Simulation summary

Within DFT-PBEsol, tetragonal Be2 Ge1 Li1 Si1 (space group P4/nmm) (remark: doubtful) is found to have a density of states within about 0.2 eV of the Fermi energy of 0.203 states/eV per atom.